Computed values

* F1 Sc1 Se1 (Pmmn, orthorhombic): SevenNet-l3i5+D3(BJ) (machine-learned potential) lowest zone-centre optic mode frequency (negative when imaginary) 59.33 cm-1
* Eu1 Ga2 Zn1 (Cmcm, orthorhombic): MACE-MPA-0 (machine-learned potential) lowest zone-centre optic mode frequency (negative when imaginary) 54.15 cm-1